DFT results

Formula	Symmetry	observed	Functional	Result
γ-Sr₂GeSe₄	-	density 4.66 g/cm³ (orthorhombic, calculated from lattice parameters)	r2SCAN meta-GGA	density 4.54 g/cm³; energy above competing phases -16 meV/atom; cohesive energy 4.02 eV/atom
hexagonal Pd₃Tl₇	No. 186	-	r2SCAN meta-GGA	density 12.18 g/cm³; energy above competing phases 62 meV/atom; cohesive energy 2.78 eV/atom; states at Fermi level 0.43 per eV per atom
cubic HfSeS	No. 216	-	r2SCAN meta-GGA	density 6.50 g/cm³; cohesive energy 5.61 eV/atom
triclinic magnesium fluoroborate	No. 1	-	r2SCAN+rVV10	density 2.88 g/cm³; energy above competing phases 19 meV/atom; cohesive energy 5.25 eV/atom
orthorhombic MnAlSi	No. 43	-	r2SCAN+rVV10	density 4.97 g/cm³; energy above competing phases 64 meV/atom; cohesive energy 4.29 eV/atom
triclinic Li₅NdB₁₆O₂₈	No. 1	-	r2SCAN meta-GGA	density 2.78 g/cm³; energy above competing phases 41 meV/atom
KSe	P-62m	-	r2SCAN meta-GGA	density 2.82 g/cm³; energy above competing phases -35 meV/atom; cohesive energy 2.81 eV/atom
tetragonal Cs₂SrI₄	No. 139	-	r2SCAN+rVV10	density 4.60 g/cm³; energy above competing phases 116 meV/atom; cohesive energy 3.09 eV/atom
trigonal ZrV₂O₆I₂	No. 164	-	r2SCAN meta-GGA	density 2.78 g/cm³; energy above competing phases 44 meV/atom; cohesive energy 5.55 eV/atom
orthorhombic zirconium digermanide	No. 63	-	r2SCAN+rVV10	density 7.24 g/cm³; energy above competing phases -58 meV/atom; cohesive energy 5.36 eV/atom; states at Fermi level 0.26 per eV per atom
In3CrO6	P1	-	r2SCAN+U	density 6.64 g/cm³
hexagonal Li₂CaSi₃	No. 191	-	DFT (PBEsol)	density 2.38 g/cm³; states at Fermi level 0.25 per eV per atom
BiF3	P63/mmc	BiF3 (cubic, Fm-3m): density 8.3 g/cm³ (298 K)	DFT (PBEsol)	density 8.62 g/cm³
orthorhombic chromium diphosphide	No. 58	-	r2SCAN+rVV10	density 4.21 g/cm³; cohesive energy 4.05 eV/atom
hexagonal KInCl₃F	No. 188	-	r2SCAN meta-GGA	density 2.52 g/cm³; energy above competing phases 40 meV/atom; cohesive energy 3.32 eV/atom
hexagonal Sr₃IrN₃	No. 176	-	r2SCAN meta-GGA	density 6.08 g/cm³; energy above competing phases 40 meV/atom; cohesive energy 4.50 eV/atom; states at Fermi level 0.47 per eV per atom
trirutile lithium hexafluorotitanate	-	-	r2SCAN meta-GGA	density 3.08 g/cm³; energy above competing phases -52 meV/atom; cohesive energy 4.96 eV/atom
monoclinic K₂SiTe₃	No. 12	-	r2SCAN+rVV10	density 3.60 g/cm³; cohesive energy 3.12 eV/atom
GaSbO4	I41md	GaSbO4 (rutile, P42/mnm): density 6.54 g/cm³	r2SCAN meta-GGA	density 6.58 g/cm³; cohesive energy 4.59 eV/atom
Na3NbO4	P1	Na3NbO4 (cubic): density 3.83 g/cm³	r2SCAN meta-GGA	density 3.49 g/cm³; cohesive energy 4.98 eV/atom
BiCdI2	R-3m	-	rev-vdW-DF2	density 6.49 g/cm³; energy above competing phases 31 meV/atom
tetragonal Tl₅S₂I	No. 140	-	r2SCAN+rVV10	density 8.25 g/cm³; energy above competing phases 18 meV/atom; cohesive energy 2.90 eV/atom
cubic Na₃SbSe₃	No. 198	-	r2SCAN meta-GGA	density 3.88 g/cm³; energy above competing phases -21 meV/atom; cohesive energy 2.90 eV/atom
rhombohedral tin hexaselenohypodiphosphate	No. 148	Sn2P2Se6 (phase not stated): density 4.99 g/cm³ (monoclinic)	r2SCAN+rVV10	density 4.71 g/cm³; energy above competing phases 48 meV/atom; cohesive energy 3.28 eV/atom